Compound & Symmetry & Method & Remark & Energy of mixing from NbC and CoC in the Fm-3m structure [meV/atom] \\
\hline
Nb₃CoC₄ & Pm3̄m, no. 221 & PET-OMat-S (machine-learned potential) & doubtful: the cell and its end members may not have kept one structure & 71.52 \\